DFT results

Formula & Symmetry & Case & Method & Remark & Formation energy [eV atom⁻¹] \\
\hline
NiAs-type SnIr & - & - & HSE & - & -0.35 \\
AuNi2Sn3 & P63/mmc & - & HSE & doubtful: it includes the strain energy of another functional's geometry & -0.25 \\
Al4Ga3InN2P6 & Cm, no. 8 & - & GGA-PBEsol & - & -0.29 \\
Nb2CSb MAX phase & - & - & PET-OMat-S (machine-learned potential) & - & -0.43 \\
CrRh4CoAl2 & P4/mmm & - & LDA & - & -0.44 \\
Au3Pd2La2 & C2/m, no. 12 & - & PET-OMAD-S (machine-learned potential) & - & -0.76 \\
ZnSr2H6 & I4/mmm, no. 139 & - & HSE & - & -0.40 \\
CuCoRuTi3 & I4/mmm, no. 139 & ordered I4/mmm structure with 80% unlike-atom pairs & r²SCAN & doubtful: it includes the strain energy of another functional's geometry & -0.41 \\